Computed values

PBE predicts that rhombohedral Ti2Si in No. 166 has a near-Fermi-level density of states (DOS, window half-width ≈ 0.2 eV) of 0.535 states/eV per atom and an avg. Fermi velocity vF of 2.143 10⁵ m/s.

PBE+D3(BJ) gives eta2-AlCu in No. 12 (started as P-1) a near-Fermi-level density of states (DOS, window half-width ≈ 0.2 eV) of 0.205 states/eV per atom.